When an O atom (bonded to 3 In; to 3 In and 1 Ga without the defect; 2.58 Å from the defect) at an O vacancy (charge +2; the missing O was bonded to 4 In; nearest metals In at 2.2 Å, In at 2.6 Å, In at 2.7 Å, In at 3.1 Å and In at 3.6 Å) in amorphous In-Ga-Zn oxide (In:Ga:Zn = 3:1:1) is calculated with HSE06 on r2SCAN geometries (remark: such values missed their lab check; a learned potential made the glass), the C_Q (e²qQ/h) of ¹⁷O is 5.54 MHz.